Simulation summary

- Ga₃NiCa (space group I4mm, No. 107): r²SCAN ε_2 at 0.5 eV excluding the intraband (Drude) term 54, ε_2 at 0.75 eV excluding the intraband (Drude) term 36, ε_2 at 1 eV excluding the intraband (Drude) term 34, ε_2 at 1.25 eV excluding the intraband (Drude) term 25, ε_2 at 1.5 eV excluding the intraband (Drude) term 24, ε_2 at 2 eV excluding the intraband (Drude) term 14